Compound	Symmetry	System	Functional	Remark	Result
Hf2N2O	C2/m	(100) surface, 17.7 Å film	HSEsol	-	calculated band gap 3.0 eV
Ti2PdN	P63/mmc	(11-20) surface, 7.4 Å film	SG4	doubtful: it includes the strain energy of another functional's geometry	surface energy γ 2.3 J m-2
Al$_{3}$Ti	C2/m, #12	Sc on the Ti site (Sc$_{\mathrm{Ti}}$), substitution level 1/9	r²SCAN+SOC	-	DOS within ~0.4 eV of E$_{F}$ 0.502 states/eV per atom
(0 1 0) BiGaSr surface	Pnma, #62	9.7 Å thick film	PBEsol	-	DOS within ~0.2 eV of E$_{F}$ 0.224 states/eV per atom
(1 1 0) La$_{2}$AsSe surface	P4/mmm, #123	9.1 Å thick film	HSE06	doubtful	WF 2.7 eV
Al$_{3}$ZnSc$_{2}$	R$\bar{3}$m, #166	Lu on the Sc site (Lu$_{\mathrm{Sc}}$), substitution level 1/8	BEEF-vdW	-	energy of substitution 0.1 eV
Ni$_{3}$Pt$_{3}$Hf$_{2}$	P6$_{3}$/mmc, #194	neutral Pt on the Hf site (Pt$_{\mathrm{Hf}}$) (site 2 of 2), 48 atoms/cell	r2SCAN	-	DOS within ~0.4 eV of E$_{F}$ 0.699 states/eV per atom
palmierite-type V$_{2}$Sr$_{3}$O$_{8}$	-	-	LDA	-	effective mass of electrons 1.80 m0
Hf3ZrO8	I-42m	neutral Hf vacancy (site 1 of 2), 24-atom cell, from the pure elements	PBEsol	-	energy of formation 16.6 eV
Al$_{2}$GaIn$_{3}$P$_{6}$	Cm, #8	neutral P on the Al site (P$_{\mathrm{Al}}$) (site 2 of 2), 36-atom simulation cell, with respect to the elemental phases	PET-OMat-S (machine-learned potential)	-	energy of formation 2.8 eV
Si$_{6}$C$_{5}$Ge	C222, #21	neutral Si vacancy (V$_{\mathrm{Si}}$) (4-fold site), 48 atoms/cell	MS1	-	total spin moment per cell 2 μB; largest local spin magnetic moment μ$_{spin}$ 0.284 μB
La$_{6}$As$_{3}$BiSb$_{2}$	C2/m, #12	-	PBEsol	-	volumetric mass density 6.663 g/cm³; nearest-neighbor distance averaged over all atoms 3.144 Å; lattice parameter a 14.11 Å; cell parameter along the b axis 6.302 Å; c-axis length 8.930 Å; lattice angle β of the conventional cell 108.5 degrees